DFT results

Cl–Si bond cleavage in adsorbed SiCl on Mo(321), leaving Cl* and Si* / harmonic transition-state theory on rev-vdW-DF2 (remark: this method missed its lab check on barriers; the saddle is mainly another motion than the bond's breaking) / log10 of the forward rate constant in s⁻¹ at 200 °C: 12.0 / log10 of the forward rate constant in s⁻¹ at 300 °C: 12.0 / log10 of the forward rate constant in s⁻¹ at 400 °C: 12.0 / common logarithm of the rate constant of the back reaction in s⁻¹ per site, at 300 °C and unit coverages: 0.3
bond scission of adsorbed CH3C(C)CH that gives CH3C(C)C* and H* on ruthenium (10-15) / harmonic transition-state theory on optB88-vdW//rev-vdW-DF2 (remark: the same calculation in rev-vdW-DF2 missed its lab check on barriers) / log10 of the forward rate constant in s⁻¹ at 200 °C: 0.5 / log10 of the forward rate constant in s⁻¹ at 300 °C: 2.8 / log10 of the forward rate constant in s⁻¹ at 400 °C: 4.4 / common logarithm of the rate constant of the back reaction in s⁻¹ per site, at 300 °C and unit coverages: 4.7
TiSi2(111) surface reaction TiCl4* → TiCl3* + Cl* (C54 structure, Si-terminated slab, 17.6 at./nm² of preadsorbed Ti), supercell area of 1.36 nm² / harmonic transition-state theory on RPBE//rev-vdW-DF2 (remark: it may split as it lands; the program warned about an electronic state; may be too fast, as any rise to the separated fragments isn't counted) / log10 of the forward rate constant in s⁻¹ at 200 °C: 12.3 / log10 of the forward rate constant in s⁻¹ at 300 °C: 12.4 / log10 of the forward rate constant in s⁻¹ at 400 °C: 12.5
the reaction OSiO* → SiO* + O* on Ir(111) / harmonic transition-state theory on rev-vdW-DF2 (remark: this method missed its lab check on barriers) / log10 of the forward rate constant in s⁻¹ at 200 °C: 3.5 / log10 of the forward rate constant in s⁻¹ at 300 °C: 5.3 / log10 of the forward rate constant in s⁻¹ at 400 °C: 6.5 / common logarithm of the rate constant of the back reaction in s⁻¹ per site, at 300 °C and unit coverages: 6.4
bond-breaking step that turns adsorbed CH3CH into adsorbed CH2CH plus hydrogen adatom on Co/Si-terminated CoSi2(110) / harmonic transition-state theory on RPBE//rev-vdW-DF2 / log10 of the forward rate constant in s⁻¹ at 200 °C: 7.0 / log10 of the forward rate constant in s⁻¹ at 300 °C: 7.9 / log10 of the forward rate constant in s⁻¹ at 400 °C: 8.6 / common logarithm of the rate constant of the back reaction in s⁻¹ per site, at 300 °C and unit coverages: 10.6
reaction CH* → C* + H* on Ni-terminated δ-Ni2Si(100) (axes b < a < c) / harmonic transition-state theory on RPBE//rev-vdW-DF2 / log10 of the forward rate constant in s⁻¹ at 200 °C: 2.4 / log10 of the forward rate constant in s⁻¹ at 300 °C: 4.4 / log10 of the forward rate constant in s⁻¹ at 400 °C: 5.8 / common logarithm of the rate constant of the back reaction in s⁻¹ per site, at 300 °C and unit coverages: 8.6
the reaction CHCC* → CCC* + H* on Al-terminated θ-CuAl2(001) / harmonic transition-state theory on RPBE//rev-vdW-DF2 (remark: the surface itself rearranges) / log10 of the forward rate constant in s⁻¹ at 200 °C: -6.9 / log10 of the forward rate constant in s⁻¹ at 300 °C: -3.4 / log10 of the forward rate constant in s⁻¹ at 400 °C: -0.9 / common logarithm of the rate constant of the back reaction in s⁻¹ per site, at 300 °C and unit coverages: 3.9
the reaction N(CH3)3* → CH3N(CH2)CH3* + H* on Co(0001) / harmonic transition-state theory on r²SCAN+rVV10//rev-vdW-DF2 (remark: the same calculation in rev-vdW-DF2 missed its lab check on barriers) / log10 of the forward rate constant in s⁻¹ at 200 °C: 3.9 / log10 of the forward rate constant in s⁻¹ at 300 °C: 5.4 / log10 of the forward rate constant in s⁻¹ at 400 °C: 6.5 / common logarithm of the rate constant of the back reaction in s⁻¹ per site, at 300 °C and unit coverages: 3.2 / reactive sticking coefficient at 300 °C (log10): -1.4
dissociation of adsorbed Ta(CH2) into adsorbed Ta and adsorbed CH2 on the Si-terminated TaSi2(10-12) surface / harmonic transition-state theory on optB88-vdW//rev-vdW-DF2 (remark: the same calculation in rev-vdW-DF2 missed its lab check on barriers; the barrier may be too low, as DFT didn't follow the whole path) / log10 of the forward rate constant in s⁻¹ at 200 °C: 2.2 / log10 of the forward rate constant in s⁻¹ at 300 °C: 4.0 / log10 of the forward rate constant in s⁻¹ at 400 °C: 5.3
HCOO(ads) → CO2(ads) + H(ads) on Rh(111) at a CO precoverage of 6.0 nm⁻², supercell area of 1.01 nm² / harmonic transition-state theory on rev-vdW-DF2 (remark: this method missed its lab check on clean surfaces' barriers; the barrier may be too high, as the path starts above the reactants' lowest state) / log10 of the forward rate constant in s⁻¹ at 200 °C: 2.0 / log10 of the forward rate constant in s⁻¹ at 300 °C: 4.1 / log10 of the forward rate constant in s⁻¹ at 400 °C: 5.6 / common logarithm of the rate constant of the back reaction in s⁻¹ per site, at 300 °C and unit coverages: 1.7
reaction Ti(N(CH3)2)N* → TiN* + N(CH3)2* on N/Ti-terminated TiN(100) / harmonic transition-state theory on r²SCAN+rVV10//rev-vdW-DF2 (remark: the same calculation in rev-vdW-DF2 missed its lab check on barriers) / log10 of the forward rate constant in s⁻¹ at 200 °C: -8.4 / log10 of the forward rate constant in s⁻¹ at 300 °C: -4.7 / log10 of the forward rate constant in s⁻¹ at 400 °C: -2.1 / common logarithm of the rate constant of the back reaction in s⁻¹ per site, at 300 °C and unit coverages: 6.2
reaction Ti(CH3CH(CH2)CH3)(CH3)Cl2* → Ti(CH3C(CH2)CH3)(CH3)Cl2* + H* on Al-terminated γ-TiAl(110) / harmonic transition-state theory on RPBE//rev-vdW-DF2 (remark: further bonds break past the saddle) / log10 of the forward rate constant in s⁻¹ at 200 °C: 4.7 / log10 of the forward rate constant in s⁻¹ at 300 °C: 6.2 / log10 of the forward rate constant in s⁻¹ at 400 °C: 7.2 / common logarithm of the rate constant of the back reaction in s⁻¹ per site, at 300 °C and unit coverages: 9.2
decomposition of surface-bound CH3NC(CH3)NCH to surface-bound CH3NC(CH3)N and CH on aluminum-terminated RuAl(100) / harmonic transition-state theory on r²SCAN+rVV10//rev-vdW-DF2 (remark: the same calculation in rev-vdW-DF2 missed its lab check on barriers) / log10 of the forward rate constant in s⁻¹ at 200 °C: 2.4 / log10 of the forward rate constant in s⁻¹ at 300 °C: 4.4 / log10 of the forward rate constant in s⁻¹ at 400 °C: 5.8
SiH2N(CH3)2* ⟶ SiHN(CH3)2* + H* at the Si-terminated (011) facet of PtSi (lattice constants b < a < c) / harmonic transition-state theory on r²SCAN+rVV10//rev-vdW-DF2 (remark: the same calculation in rev-vdW-DF2 missed its lab check on barriers) / log10 of the forward rate constant in s⁻¹ at 200 °C: 3.1 / log10 of the forward rate constant in s⁻¹ at 300 °C: 4.9 / log10 of the forward rate constant in s⁻¹ at 400 °C: 6.2 / common logarithm of the rate constant of the back reaction in s⁻¹ per site, at 300 °C and unit coverages: 0.2
the reaction MoH* + H* → Mo* + H2* on Si-terminated hexagonal MoSi2(10-11) / harmonic transition-state theory on RPBE//rev-vdW-DF2 (remark: probably too high; only an estimate, as no saddle converged) / log10(k_f/s⁻¹) at 200 °C, per site at unit coverages: 9.2 / log10(k_f/s⁻¹) at 300 °C, per site at unit coverages: 10.5 / log10(k_f/s⁻¹) at 400 °C, per site at unit coverages: 11.4 / common logarithm of the rate constant of the back reaction in s⁻¹ per site, at 300 °C and unit coverages: 11.4
the reaction Ni(acac)2* → Ni(acac)* + acac* on Ni/Si-terminated NiSi(111), acac: acetylacetonate / harmonic transition-state theory on optB88-vdW//rev-vdW-DF2 (remark: the same calculation in rev-vdW-DF2 missed its lab check on barriers; an adsorbed state has a lower form, perhaps behind a barrier; DFT didn't follow the whole path) / log10 of the forward rate constant in s⁻¹ at 200 °C: 11.7 / log10 of the forward rate constant in s⁻¹ at 300 °C: 11.8 / log10 of the forward rate constant in s⁻¹ at 400 °C: 11.9